BaGe2Te5 (Fd-3m) | r²SCAN+rVV10 | net magnetization 0.0 μB/atom
SrCu4As3 (P4/mmm), (113) surface | DFT (r2SCAN) | work function φ 4.0 eV
AlTeBr (Pbca) | HSE06+D3 | calculated direct band gap 3.94 eV | D_calc 4.16 g/cm3 | formation energy ΔEcp relative to the most competing phases 13 meV per atom
Ca3Sc2Ge3O12 (Ia-3d) | DFT (r2SCAN) | splitting between the lowest and next conduction bands at the conduction band minimum 1.20 eV | minimum VB1–VB2 splitting over states near the VBM 0.00 eV | smallest principal effective mass of holes 3.68 m_e | largest principal effective mass of holes 3.68 m_e | absolute VBM offset between spin channels 0.00 eV | VB1–VB2 splitting at the VBM 0.00 eV
Rb5Li8Mg6H8F17 (Amm2) | hybrid DFT (HSE06) | calculated energy gap 3.8 eV
MoFe2B2 (P4/mbm) | DFT (r2SCAN) | highest magnetic moment on any atom 2.69 μ_B | net magnetization 0.00 T | absolute value of the spin polarization at EF 0.00 % | energy by which FM order is favored over the best competing order -40 meV per magnetic atom
CuAu-ordered In0.5Ga0.5P | r²SCAN+rVV10 | D_calc 4.51 g/cm3 | cohesion energy 3.60 eV per atom
PbSe2 (P-3m1) | r²SCAN+rVV10 | atomic volume 26 A^3/atom
Pd5Cu2In2 (1 9 1) surface (Cmmm) | DFT (r2SCAN) | γ_surf 1.3 J m-2
ZnAl2C2 (I-42d) | DFT (r2SCAN) | atomic volume 12 A^3/atom
SrAg6Al4Ge2O12 (Cm) | DFT (r2SCAN) | D_calc 6.31 g/cm3 | formation energy ΔEcp relative to the most competing phases 30 meV per atom | cohesion energy 5.07 eV per atom | Fermi-level density of states 0.03 per eV per atom
LiNiRhSb (P4/nmm) | DFT-PBEsol | bulk modulus B0 148 GPa